{"compound": "Pb2OF2(100) surface", "space_group": "#137", "system": "slab thickness = 12.3 Å", "method": "DFT-PBEsol", "ionization energy [eV]": 6.4}
{"compound": "Bi4Sb2SeTe8", "system": "two-dimensional crystal", "method": "r²SCAN+D3(BJ)-ATM", "ionization energy [eV]": 5.4}